First-principles data

TiCoNi3Si10 (titanium cobalt nickel silicide) (space group R3m) was studied in vdW-DF (remark: doubtful: it includes the strain energy of another functional's geometry), where its formation energy equals -0.15 eV/atom. Within DFT (PBEsol), Hg2TeS (space group Fmmm) is found to have a formation energy of 0.12 eV/atom.